Calculated properties

1. hexagonal lanthanum oxide [P-3m1], oxygen vacancy complexed with a hafnium-for-lanthanum substitution, charge -2, spin 3/2, on the O site with 4 La at a mean 2.39 Å, about C3v symmetry, nucleus: La with 7 O at 2.36 to 2.80 Å, 3.69 Å from the atom with the most spin: PBEsol on HSE06 geometries (remark: hardly checked against measurements for such a metal; the ground state is unsure; the orbital term is left out, and may be large; the isotropic part lacks core polarization) isotropic hyperfine constant a_iso of ¹³⁹La 52.6 MHz, ¹³⁹La dipolar hyperfine term A_dip (A∥ = A_iso + 2A_dip) 6.27 MHz